Computed values

Task: estimate the r²SCAN result for CsNaCaSiO4 (I-4).
Answer: ΔHf -2.63 eV per atom

Task: estimate the r2SCAN+rVV10 result for AgBi(CO3)2 (R-3).
Answer: ΔHf -1.26 eV per atom